PBEsol gives the band of the Si-O stretch of OH bonded to Si (mixed with the motion of the slab's own bonds; the higher in wavenumber of 2 such; 2 modes per cell) at the reacting site after the step O-SiMe3* + SiH2Cl2 → O-SiH2Cl* + SiMe3Cl (earlier: SiMe3(NMe2) binds at O-H and loses NMe2 as HNMe2) on SiO₂(101) (α-cristobalite, 4.9 single silanols/nm²) (1.6 nm² cell) (remark: such values missed their lab check in r2SCAN+rVV10; the product may have lower forms) a harmonic freq. (intensity-weighted avg.) of 942 cm^-1.